Calculated properties

Crystal & Case & Functional & Remark & Result \\
\hline
clean (111) facet of Cu & reaction CoCp2 → CoC5H5* + C5H5* (CoCp2 = bis(cyclopentadienyl)cobalt), simulation cell cross-section 0.88 nm² & r2SCAN+rVV10 & this method missed its lab check on barriers; a higher saddle may lie on the way & barrier height measured from the adsorbed state 1.48 eV; transition-state energy referenced to the reactants at infinite separation 0.35 eV \\
Si(100)-(2×1) passivated with one H per dimer atom (two per dimer) & etch step (*Si)2(*SiH)SiH + HF(g) → (*Si)2(*SiH)SiF + H2(g) (HF replacing H), 1.18 nm^2 surface supercell & RPBE//r2SCAN+rVV10 & r2SCAN+rVV10 missed its lab check on barriers & barrier height measured from the adsorbed state 1.33 eV; energy of the TS referenced to the separated reactants 1.37 eV; reverse barrier from the adsorbed products 2.20 eV; effective barrier including desorption, defined as the largest rise from any state to a later state 1.37 eV \\
non-crystalline Si$_{3}$N$_{4}$ with 4.3 surface NH$_{2}$ and 4.3 surface NH per square nanometer & reaction N-H* + Hf(OiPr)4 → N-Hf(OiPr)3* + iPrOH (Hf(OiPr)4 = tetraisopropoxohafnium) at a full inhibitor layer of acetylacetone (enol) (bound by Hacac + NH2* → C5H7O2* + NH3; 3.4 per nm²), simulation cell cross-section 1.16 nm² & HSE06-D3(BJ)//r2SCAN+rVV10 & not checked against measurements; crowded by its periodic images; from a constrained structure, not a true saddle; its edge-sharing tetrahedra may be unusually reactive; one patch of a glass that a learned potential made; the slab has a lower form & barrier height measured from the adsorbed state 5.77 eV \\
pristine TiN(100) & reaction [C2H3O2]* + Ru(chd)(CO)3 → [C2H3O2]Ru(chd)(CO)2* + CO (Ru(chd)(CO)3 = tricarbonyl(1,3-cyclohexadiene)ruthenium) at a full inhibitor layer of acetic acid (bound by AcOH → C2H3O2* + ½ H2; 5.6 per nm²), simulation cell cross-section 1.78 nm² & optB88-vdW//r2SCAN+rVV10 & not checked against measurements; from a constrained structure, not a true saddle; its electronic state is in doubt & barrier height measured from the adsorbed state 4.12 eV \\
alpha-cristobalite SiO$_{2}$ (101) surface, single silanol coverage 4.9 /nm² & reaction O-H* + AlMe3 → O-AlMe2* + CH4 (first ligand exchange), periodic surface cell, 1.63 nm² & ωB97M-V//r2SCAN+rVV10 with a CCSD(T) cluster correction & r2SCAN+rVV10 missed its lab check on barriers & ΔE‡ (from the adsorbed state) 0.64 eV; apparent barrier referenced to separated reactants -0.43 eV; reverse barrier from the adsorbed products 2.23 eV \\
bare W(110) & reaction butanal → C4H7O* + H* (by C-H scission), 1.13 nm² cell & r2SCAN+rVV10 & this method missed its lab check on barriers & barrier height measured from the adsorbed state 0.34 eV; transition-state energy referenced to the reactants at infinite separation -2.42 eV \\
amorphous Al$_{2}$O$_{3}$ with 7.2 OH/nm² & reaction iPrOH → OiPr* + H* (by O-H scission; iPrOH = isopropanol), simulation cell cross-section 1.11 nm² & HSE06-D3(BJ)//r2SCAN+rVV10 & r2SCAN+rVV10 missed its lab check on barriers; one patch of a glass that a learned potential made; the slab has a lower form & barrier height measured from the adsorbed state 0.57 eV; transition-state energy referenced to the reactants at infinite separation -0.61 eV \\
clean (0001) facet of Ru & reaction BuNH2 → C4H10N* + H* (by N-H scission; BuNH2 = butylamine), simulation cell cross-section 1.01 nm² & RPBE//r2SCAN+rVV10 & r2SCAN+rVV10 missed its lab check on barriers & barrier height measured from the adsorbed state 1.29 eV; transition-state energy referenced to the reactants at infinite separation 1.03 eV \\
amorphous HfO$_{2}$ with 6.7 OH/nm² & reaction O-H* + MoCl5 → O-MoCl4* + HCl at a full inhibitor layer of aniline (bound by aniline + OH* → C6H6N* + H2O; 4.2 per nm²), simulation cell cross-section 1.19 nm² & r2SCAN+rVV10 & not checked against measurements; one patch of a glass that a learned potential made; the adsorbed precursor is ionized, so this holds only at about one per cell & barrier height measured from the adsorbed state 2.56 eV \\
amorphous InGaZnO$_{4}$ with 6.9 OH/nm² & reaction O-H* + O-SiHCl2* → (O)2SiHCl* + HCl (later ligand exchange; following O-H* + SiHCl3 → O-SiHCl2* + HCl; the grafted Si is bonded to one O of the surface), periodic surface cell, 1.16 nm² & rev-vdW-DF2//r2SCAN+rVV10 & r2SCAN+rVV10 missed its lab check on barriers; may be largely strain; one patch of a glass that a learned potential made; the saddle covers only part of the step & activation barrier 0.63 eV; reverse barrier from the adsorbed products 0.83 eV \\
2×1 reconstruction of the Si$_{0.5}$Ge$_{0.5}$ (100) surface terminated with one chlorine per dimerized atom & reaction GeH4 → GeH3* + H*, simulation cell cross-section 1.22 nm² & r2SCAN+rVV10 & this method missed its lab check on barriers; one random arrangement of the alloy & barrier height measured from the adsorbed state 1.79 eV; transition-state energy referenced to the reactants at infinite separation 1.65 eV \\
otherwise bare GaP(001)(2×4) mixed-dimer surface & reaction CH3* + H* → CH4(g) (recombinative desorption) at the two atoms of one dimer (Ga-CH3 and P-H), periodic surface cell, 2.36 nm² & ωB97M-V//r2SCAN+rVV10 & r2SCAN+rVV10 missed its lab check on barriers; a higher saddle may lie on the way; the surface rearranged as it relaxed & activation barrier 1.88 eV; reverse barrier from the adsorbed products 1.82 eV \\
2×1-reconstructed Ge(001), otherwise Cl-terminated & reaction Si2H6(g) → SiH3* + SiH3* (dissociative adsorption) at the two atoms of one dimer (bare Ge and bare Ge), periodic surface cell, 2.56 nm² & rev-vdW-DF2//r2SCAN+rVV10 & r2SCAN+rVV10 missed its lab check on barriers; the saddle may be that of another motion & ΔE‡ (from the adsorbed state) 0.50 eV; apparent barrier referenced to separated reactants -0.36 eV; reverse activation barrier E$_{a}$(rev) 1.45 eV; E$_{a}$,overall (largest energy increase from any state to a later one) 0.50 eV \\
clean (110) facet of Mo & reaction FC6H4NH2 → C6H5FN* + H* (by C-H scission), simulation cell cross-section 1.12 nm² & r2SCAN+rVV10 & this method missed its lab check on barriers & barrier height measured from the adsorbed state 0.93 eV; transition-state energy referenced to the reactants at infinite separation -2.35 eV \\
bare wz-ZnO(10$\bar{1}$0) & ligand transfer O* + Htfac → O-H* + tfac* (tfac = trifluoroacetylacetonate), which hands tfac to a top Zn atom (originally bonded to 3 O), 1.34 nm^2 surface supercell & ωB97M-V//r2SCAN+rVV10 & not checked against measurements; a higher saddle may lie on the way; a lower path may exist; the saddle covers only a later part of the step; the saddle may be that of another motion & activation barrier from the start of the path 0.09 eV; energy of the TS referenced to the separated reactants -1.92 eV; E$_{a}$,overall (largest rise from any state to a later one) 0.09 eV \\
hydrogenated amorphous silicon carbonitride (SiCN:H) with 21% H (modelled as Si46N32C26H28) & reaction Si-C + NH3 → Si-NH2 + H-C of one molecule with one Si-C bond, at one 1.9 Å bond picked as typical, with the attacked Si bonded to 2 N and 2 C, and the leaving C to 2 H and 2 Si at angles of 107°, 110° and 112° to the bond & rev-vdW-DF2 on r2SCAN+rVV10 geometries & barely checked against measurements; the glass is a bond-switching model; other bonds change too; this glass's gap and easiest reactions may be those of defects; probably about 0.2 eV too low, to judge by coupled cluster on molecules; the highest of 2 saddles; includes the molecule's move from another atom, where it may react more easily; a higher saddle may lie on the way & activation barrier ΔE‡ referenced to the molecule's most stable precursor state at the bond 0.81 eV \\
GaAs(110) surface without adsorbates & reaction SiH4(g) → SiH3* + H* (dissociative adsorption; SiH3 goes to the As atom and H to the Ga atom) at two top atoms that surface each other across a trough (bare Ga and bare As), periodic surface cell, 1.35 nm² & rev-vdW-DF2//r2SCAN+rVV10 & r2SCAN+rVV10 missed its lab check on barriers & ΔE‡ (from the adsorbed state) 0.63 eV; apparent barrier referenced to separated reactants 0.35 eV; reverse activation barrier E$_{a}$(rev) 0.49 eV; E$_{a}$,overall (largest energy increase from any state to a later one) 0.63 eV \\
H:Ge(001)-2×1 with one P atom paired with the first atom in its dimer & reaction H* + H* → H2(g) (recombinative desorption) at neighbouring atoms of two dimers in one row (Ge-H and Ge-H), no hydrogen adsorbed on phosphorus, 2.56 nm^2 supercell & HSE06-D3(BJ)//r2SCAN+rVV10 & r2SCAN+rVV10 missed its lab check on barriers & activation barrier 1.72 eV; reverse barrier from the adsorbed products 0.29 eV \\